DFT results

With DFT-PBEsol, we obtain for MgCd$_{2}$Se$_{2}$Te (#8) a Γ-point frequency of the computational cell's topmost phonon branch of 299.3 1/cm.

Calculations on LaInGaAl$_{2}$ (#63) with BEEF-vdW (remark: doubtful: the differences between the cells may be largely numerical noise or rounding) yield a Γ-point frequency of the computational cell's topmost phonon branch of 291.1 1/cm.

Calculations on MnCoNi$_{4}$ (#25) with MACE-MPA-0 (machine-learned potential) yield a Γ-point frequency of the computational cell's topmost phonon branch of 286.2 1/cm.

With DFT-PBEsol, we obtain for magnesium azide (#70) a Γ-point frequency of the computational cell's topmost phonon branch of 2248 1/cm.

With DFT-PBEsol, we obtain for SrHgF$_{4}$ (#123) a Γ-point frequency of the computational cell's topmost phonon branch of 358.8 1/cm.

With PET-MAD-S 1.6 (machine-learned potential), we obtain for Ra2SrCaBr8 (C2/m) a Γ-point frequency of the computational cell's topmost phonon branch of 146.3 1/cm and a mixing enthalpy with respect to R-3m RaSrBr$_{4}$ and R-3m RaCaBr$_{4}$ of 0.299 meV per atom.

Calculations on SiGeO$_{4}$ (#1) with DFT-PBEsol yield a Γ-point frequency of the computational cell's topmost phonon branch of 1086 1/cm and a mixing enthalpy with respect to C2/c SiO$_{2}$ and C2/c GeO$_{2}$ of 12.34 meV per atom.

Calculations on TaPt (#51) with PET-OMAD-S (machine-learned potential) yield a Γ-point frequency of the computational cell's topmost phonon branch of 198.4 1/cm.

With DFT-r2SCAN, we obtain for Na$_{2}$Au$_{2}$Ba$_{2}$Te$_{3}$Se (#1) a Γ-point frequency of the computational cell's topmost phonon branch of 220.4 1/cm and a mixing enthalpy with respect to P2/c NaAuBaSe$_{2}$ and P2/c NaAuBaTe$_{2}$ of 4.136 meV per atom.

Calculations on BaSrPb$_{2}$Sb$_{2}$O (#44) with SevenNet-0 (machine-learned potential) yield a Γ-point frequency of the computational cell's topmost phonon branch of 257.8 1/cm.

Calculations on MgCdSe$_{2}$ (#8) with DFT-PBEsol yield a Γ-point frequency of the computational cell's topmost phonon branch of 288.8 1/cm and a mixing enthalpy with respect to F-43m CdSe and F-43m MgSe of 1.763 meV per atom.

With DFT-r2SCAN, we obtain for tetragonal zircon bismuth vanadate (#141) a Γ-point frequency of the computational cell's topmost phonon branch of 876.7 1/cm.

Calculations on BaSb$_{2}$Bi (#12) with DFT-r2SCAN yield a Γ-point frequency of the computational cell's topmost phonon branch of 161.9 1/cm.

Calculations on AlGaSe$_{4}$ (#1) with PET-OMat-S+D3(BJ) (machine-learned potential) yield a Γ-point frequency of the computational cell's topmost phonon branch of 416.7 1/cm and a mixing enthalpy with respect to P-1 GaSe$_{2}$ and P-1 AlSe$_{2}$ of 0.615 meV per atom.

With DFT-PBEsol, we obtain for wurtzite boron arsenide (#186) a Γ-point frequency of the computational cell's topmost phonon branch of 711.2 1/cm.

Calculations on MgNiO$_{2}$ (#47) (under uniaxial strain of -4.5% in the [001] direction, other dimensions fixed) with rigid-ion Morse (force field) yield a Γ-point frequency of the computational cell's topmost phonon branch of 762.6 1/cm, an energy difference ΔE with respect to the unstrained lattice of 23.43 meV per atom and a tension-positive uniaxial stress of -19.84 GPa.